Calculated properties

According to r²SCAN, Sn2Mg6Ge (P-3m1) has a C11 of 101 GPa, a C12 of 23.7 GPa, a C13 of 20.8 GPa, a C33 of 106 GPa, a C44 of 38.9 GPa and a C14 of -2.5 GPa. At the r²SCAN level, BaAg2AuZn (Imm2) shows a ħω_p of 4.80 eV, a r.m.s. Fermi speed of 6.44 ×10⁵ m/s, a resistivity–mean free path product (ρλ) of 15.6 ×10⁻¹⁶ Ω m², a minimum unscreened plasma frequency of 4.43 eV, an ωp,max of 5.10 eV and a resistivity × MFP along the best axis of 14.3 ×10⁻¹⁶ Ω m². According to r²SCAN, AuTi4C2Sb (P-6m2) has an ε″ (interband, 3 eV) of 12 and an ε″ (interband, 5 eV) of 12. At the r²SCAN level, IrMoV6 (Amm2) shows an atomic volume of 13.5 Å3/atom. According to r2SCAN+rVV10, AcKCs2Cl6 (P2_1/c) has a shortest Ac–Cl bond length of 2.86 Å, a shortest K–Cl bond length of 3.02 Å and a shortest Cs–Cl bond length of 3.46 Å. At the r2SCAN+rVV10 level, monoclinic As2Te3 shows an average Bader volume per As atom of 21.7 Å3 and an average Bader volume per Te atom of 34.4 Å3. According to r2SCAN shifted to the HSE06 gap, CsUO11N3 (R-3c) has a real part of the refractive index at 589 nm with the electric field perpendicular to c of 1.70 and a n (E ∥ c, λ = 589 nm) of 1.54. According to r2SCAN+U, AlCoCuO4 (P4_1) has an atomic volume of 9.4 Å3/atom. At the r2SCAN+rVV10 level, CCl3F (Pbca) shows an average Bader volume per C atom of 4.9 Å3, an average Bader volume per Cl atom of 28.9 Å3 and an average Bader volume per F atom of 14.6 Å3. At the r²SCAN level, YPd4CuSn2 (R-3m) shows a CIE L* of 73, a CIE a* of 8, a b* (CIELAB color) of 5 and a C* value in CIELAB color space of 10. According to r2SCAN + SOC, Tl2OHBr (P2_1/m) has a spin-splitting energy ΔE (VB) of 0.00 meV, a spin-splitting parameter α of the valence band of 0.00 eV Å, a conduction band spin-splitting energy of 0.00 meV and a conduction-band spin-splitting constant α of 0.00 eV Å. At the r²SCAN level, HfZrZn2 (P4/mmm) shows an electric field gradient (EFG) Vzz at hafnium nuclei of 0.66 ×10²¹ V/m², a Hf-site field-gradient asymmetry parameter of 0.00, a size of the Hf NMR quadrupolar coupling CQ of 53.6 MHz, a highest-frequency Hf NQR line of 11.5 MHz, an electric field gradient (EFG) Vzz at zirconium nuclei of -0.20 ×10²¹ V/m² and a Zr-site field-gradient asymmetry parameter of 0.00. At the r²SCAN level, TlHo (Pm-3m) (remark: 4f levels left out) shows a calculated bandgap of 0.00 eV. According to HSE, V2PdAgS4 (P-3m1) has a calculated bandgap of 0.00 eV. At the r²SCAN level, Sn2ZnAu6 (Cmmm) shows an electric field gradient (EFG) Vzz at zinc nuclei of 7.66 ×10²¹ V/m², a Zn-site field-gradient asymmetry parameter of 0.52, a size of the Zn NMR quadrupolar coupling CQ of 22.6 MHz, a highest-frequency Zn NQR line of 6.46 MHz, an electric field gradient (EFG) Vzz at tin nuclei of -6.83 ×10²¹ V/m² and a Sn-site field-gradient asymmetry parameter of 0.41. At the r2SCAN+rVV10 level, TaBSe (R-3m) shows an absorption cross section per unit volume of a small sphere in water from 400 to 700 nm of 11 μm²/μm³ and an absorption cross section per unit volume of a small sphere in water from 700 to 1350 nm of 4.8 μm²/μm³. According to r²SCAN, Zn7Au2Pd (P3m1) has a CIE L* of 89, a CIE a* of 5, a b* (CIELAB color) of 6 and a C* value in CIELAB color space of 8. At the r²SCAN level, GaZn2Pt3 (Cmmm) shows an average Bader volume per Pt atom of 18.3 Å3, an average Bader volume per Zn atom of 10.3 Å3 and an average Bader volume per Ga atom of 10.4 Å3. According to r2SCAN shifted to the HSE06 gap, PuScNa2O6 (R-3) has a threshold energy for direct absorption of 1 per micrometer of 3.16 eV, a calculated excess of the optical onset over the energy gap of 0.08 eV, a threshold energy for direct absorption of 10 per micrometer of 3.23 eV, a direct optical absorption coefficient α at λ = 589 nm of 0.00 per μm and a limiting efficiency of a 0.5-micrometre-thick solar cell based on the direct absorption spectrum of 2.9 %. At the r²SCAN level, NiMnSi (Pnma) shows a shortest Ni–Si bond length of 2.25 Å and a shortest Mn–Si bond length of 2.48 Å. According to r²SCAN, Fe4TiZr2As4 (Pm) has a calculated bandgap of 0.00 eV. At the r²SCAN level, Cu2PuO2(PO4)2 (C2/m) shows a hull distance of 0.0 meV/atom, an E_coh of 5.17 eV per atom, a density ρ of 5.02 g/cm^3 and a formation energy E_f calculated with spin–orbit coupling (SOC) of -2.109 eV per atom. At the r²SCAN level, Al5ZrY4 (P4/mmm) shows a ⟨q_Bader⟩(Y) of 1.34 e, a ⟨q_Bader⟩(Zr) of 0.75 e and a ⟨q_Bader⟩(Al) of -1.22 e. According to r²SCAN, Ca3Mg7Ir4 (C2/m) has a Fermi-level density of states of 0.28 per eV per atom. At the r2SCAN shifted to the HSE06 gap + SOC level, LaPaN2Te (I4mm) shows a static refractive index n(0) of 3.03, an optical dielectric constant of 9.15, a refractive index at a wavelength of 589 nm of 3.55, a Δn (long-wavelength limit) of 0.216, a 589 nm birefringence of 0.321 and a threshold energy for direct absorption of 1 per micrometer of 1.85 eV. At the r2SCAN+rVV10 level, the 121Sb Mössbauer spectrum of BaSbBr (P2_1/m) shows an isomer shift at Sb nuclei (InSb standard) of -1.04 mm/s, a quadrupolar coupling constant at the Sb nucleus of 21.58 mm/s, an electric field gradient (EFG) Vzz at antimony nuclei of -49.2 ×10²¹ V/m² and a Sb-site field-gradient asymmetry parameter of 0.18. According to r²SCAN, Ir4La2AsP3 (P-4m2) has a R at λ = 450 nm of 41 %, a R at λ = 550 nm of 46 %, a R at λ = 633 nm of 46 % and a R at λ = 650 nm of 45 %. According to r2SCAN+rVV10, C10H8CoN2O6V2 (P-1) has an average on-site plus induced spin moment μs per Co of 3 μ_B. According to r²SCAN, CuY2S4 (P2_1/c) has an effective hole mass parallel to b of 2.0 m_0, a hole effective mass mh* at 10° from the (001) normal of 2.1 m_0 and a valence-band hole effective mass at an angle of 10° to a of 3.9 m_0. According to r²SCAN, SnInMgSc (Pmmm) has an electronic density of states N(EF) with SO coupling of 0.44 per eV per atom. At the r2SCAN+rVV10 shifted to the HSE06 gap level, NbRb2I4Br2 (C2/m) shows a static refractive index n(0) of 2.13, an optical dielectric constant of 4.53, a refractive index at a wavelength of 589 nm of 2.34, a Δn (long-wavelength limit) of 0.055, a 589 nm birefringence of 0.130 and a threshold energy for direct absorption of 1 per micrometer of 2.60 eV. At the r2SCAN + SOC level, C13H9ClOS (P2_1) shows a spin-splitting energy ΔE (VB) of 0.00 meV and a conduction band spin-splitting energy of 0.00 meV.